Simulation summary

formula & symmetry & system & method & remark & result \\
\hline
CsAgTeS3 & P21/c, monoclinic & P replacing S (site 3 of 3), sublattice concentration 1/12 & r2SCAN meta-GGA & - & total magnetization of the cell 1 Bohr magnetons; largest on-site spin moment 0.368 Bohr magnetons \\
Mn2CoAl & F-43m, cubic & Ru replacing Co, sublattice concentration 1/8 & DFT (PBEsol) & doubtful & total magnetization of the cell 15.09 Bohr magnetons; largest on-site spin moment 2.490 Bohr magnetons \\
La2GeI2 & R-3m, rhombohedral & P replacing Ge, sublattice concentration 1/7 & r2SCAN+D3(BJ) & doubtful & total magnetization of the cell 0.462 Bohr magnetons; largest on-site spin moment 0.014 Bohr magnetons \\
Al2Se2Te & I41md, tetragonal & As replacing Se, sublattice concentration 1/16 & DFT (PBEsol) & doubtful: the moment doesn't fit the electron count, so bands are partly filled on this k-mesh & total magnetization of the cell 0.506 Bohr magnetons; largest on-site spin moment 0.113 Bohr magnetons \\
ordered InP0.625As0.375 & P3m1, trigonal & neutral As-site vacancy (site 2 of 3), supercell of 48 atoms & r2SCAN meta-GGA & doubtful & total magnetization of the cell 0.333 Bohr magnetons; largest on-site spin moment 0.034 Bohr magnetons \\
PbBi3Fe3TiO12 & P1 & neutral Pb-on-Bi antisite (site 2 of 3), 40-atom cell & vdW-DF-C09 & not the ground state & total magnetization of the cell 29 Bohr magnetons; largest on-site spin moment 3.940 Bohr magnetons \\
MnHgC4N4S4 & P1, triclinic & neutral C on the N site, supercell of 28 atoms & MGGAC & - & total magnetization of the cell 8.999 Bohr magnetons; largest on-site spin moment 4.444 Bohr magnetons \\
WMo2VTe8 & P-6m2, hexagonal & Nb replacing W, sublattice concentration 1/4 & rVV10 & doubtful: the moment doesn't fit the electron count, so bands are partly filled on this k-mesh & total magnetization of the cell 4.118 Bohr magnetons; largest on-site spin moment 1.038 Bohr magnetons \\
W2SeTe3 & P-3m1 & neutral W-on-Te antisite (site 1 of 3), 48-atom cell & DFT (PBEsol) & doubtful & total magnetization of the cell 0.000 Bohr magnetons; largest on-site spin moment 0.000 Bohr magnetons \\
In2TeS4 & I4/m & neutral Te vacancy, 28-atom cell & r2SCAN meta-GGA & - & total magnetization of the cell 2 Bohr magnetons; largest on-site spin moment 0.238 Bohr magnetons \\
huntite-type YbAl3B4O12 & - & neutral B-site vacancy (site 2 of 2), supercell of 40 atoms & r2SCAN+SOC & 4f levels left out; 4f moments left out & total magnetization of the cell 3 Bohr magnetons; largest on-site spin moment 0.802 Bohr magnetons; magnitude of the largest atomic orbital magnetic moment 0.003 Bohr magnetons \\
Y2HfO5 & C2/c, monoclinic & In replacing Hf, sublattice concentration 1/4 & r2SCAN+D3(BJ) & - & total magnetization of the cell 1 Bohr magnetons; largest on-site spin moment 0.128 Bohr magnetons \\
GaAl3As4 & P3m1 & neutral Ga-on-As antisite (site 7 of 8), 64-atom cell & DFT (PBEsol) & doubtful & total magnetization of the cell 0.118 Bohr magnetons; largest on-site spin moment 0.016 Bohr magnetons \\
Hg3ZnSeTe3 & R3m, rhombohedral & Sb replacing Te (next to 4 Hg), sublattice concentration 1/12 & SOGGA11 & doubtful & total magnetization of the cell 0.444 Bohr magnetons; largest on-site spin moment 0.052 Bohr magnetons \\
ZnSe & - & Sn replacing Se, sublattice concentration 1/16 & vdW-DF-cx & - & total magnetization of the cell 2 Bohr magnetons; largest on-site spin moment 0.830 Bohr magnetons \\
MgMnPd14 & P4/mmm & neutral Pd vacancy (site 1 of 5), 32-atom cell & DFT (PBEsol) & doubtful & total magnetization of the cell 11.23 Bohr magnetons \\
ordered BaSe0.5Te0.5 & R-3m, rhombohedral & Bi replacing Te, sublattice concentration 1/7 & DFT (PBEsol) & - & total magnetization of the cell 1 Bohr magnetons; largest on-site spin moment 0.493 Bohr magnetons \\
In6AlP7 & Cm, monoclinic & neutral P-site vacancy (site 4 of 4), supercell of 28 atoms & r2SCAN meta-GGA & - & total magnetization of the cell 0.926 Bohr magnetons; largest on-site spin moment 0.079 Bohr magnetons \\
K2TaNbO6 & Imm2, orthorhombic & neutral O-site vacancy (site 1 of 3), supercell of 30 atoms & DFT (PBEsol) & doubtful: the moment doesn't fit the electron count, so bands are partly filled on this k-mesh & total magnetization of the cell 0.601 Bohr magnetons; largest on-site spin moment 0.058 Bohr magnetons \\
Ba2ZnS3 & Pnma & neutral Ba vacancy (10-fold site), 48-atom cell & r2SCAN+rVV10 & doubtful: the moment doesn't fit the electron count, so bands are partly filled on this k-mesh & total magnetization of the cell 1.809 Bohr magnetons; largest on-site spin moment 0.142 Bohr magnetons \\
ReO2F3 & P21/c, monoclinic & Cl replacing O (site 2 of 2), sublattice concentration 1/16 & rVV10 & - & total magnetization of the cell 1 Bohr magnetons \\
scheelite-type SrMoO4 & - & Zn replacing Mo, sublattice concentration 1/8 & vdW-DF-C09 & - & total magnetization of the cell 4 Bohr magnetons; largest on-site spin moment 0.809 Bohr magnetons \\
K2NaGaI4 & P2/m, monoclinic & Se replacing I (next to 2 Ga, 3 K and 1 Na), doped with 25% selenium & DFT (PBEsol) & doubtful & total magnetization of the cell 0.200 Bohr magnetons; largest on-site spin moment 0.063 Bohr magnetons \\
Ca2Al2O5 & Ima2 & C substituting for Al (4-fold site), 1 in 8 & DFT (PBEsol) & - & total magnetization of the cell 1 Bohr magnetons; largest on-site spin moment 0.212 Bohr magnetons \\
thortveitite-type In2Ge2O7 & C2/m, monoclinic & Cr replacing Ge, sublattice concentration 1/8 & DFT (PBEsol) & - & total magnetization of the cell 2 Bohr magnetons; largest on-site spin moment 1.545 Bohr magnetons \\
karrooite (MgTi2O5) & Cmcm, orthorhombic & vanadium replacing Ti, sublattice concentration 1/12 & DFT (PBEsol) & - & total magnetization of the cell 1 Bohr magnetons; largest on-site spin moment 0.676 Bohr magnetons \\
Y2Sc2In3N7 & C2/m, monoclinic & neutral Y-site vacancy, supercell of 42 atoms & r2SCAN+rVV10 & doubtful: the moment doesn't fit the electron count, so bands are partly filled on this k-mesh & total magnetization of the cell 2.28 Bohr magnetons; largest on-site spin moment 0.387 Bohr magnetons \\
ZrCoCu4 & F-43m, cubic & neutral Co-site vacancy, supercell of 24 atoms & r2SCAN meta-GGA & doubtful & total magnetization of the cell 3.397 Bohr magnetons \\
InGa4Al3As8 & Pm, monoclinic & Fe replacing Ga (site 4 of 4), sublattice concentration 1/16 & BEEF-vdW & - & total magnetization of the cell 5 Bohr magnetons; largest on-site spin moment 3.388 Bohr magnetons \\
Mg3BN3 & P63/mmc & Lu substituting for Mg (4-fold site), 1 in 24 & PBEsol+SOC & doubtful & total magnetization of the cell 0.556 Bohr magnetons; largest on-site spin moment 0.013 Bohr magnetons \\
InCu3Ga4O8 & Pmm2, orthorhombic & neutral Ga-site vacancy (site 1 of 2), supercell of 32 atoms & r2SCAN+rVV10 & doubtful: the moment doesn't fit the electron count, so bands are partly filled on this k-mesh & total magnetization of the cell 0.812 Bohr magnetons; largest on-site spin moment 0.143 Bohr magnetons \\
PtN2 & Pa-3, cubic & vanadium replacing Pt, sublattice concentration 1/8 & vdW-DF-cx+U & doubtful: the moment doesn't fit the electron count, so bands are partly filled on this k-mesh & total magnetization of the cell 2.053 Bohr magnetons; largest on-site spin moment 1.856 Bohr magnetons \\